Computed values

Calculations on trigonal Hf3MnP4 in P3m1, #156 with SevenNet-l3i5 (machine-learned potential) yield a wavenumber of the lowest-lying optical phonon at the Brillouin zone centre (negative if imaginary) of 75.43 cm⁻¹.
With rev-vdW-DF2, we obtain for tetragonal Cs3Ag2Cl in P4/mmm, #123 a wavenumber of the lowest-lying optical phonon at the Brillouin zone centre (negative if imaginary) of 24.89 cm⁻¹.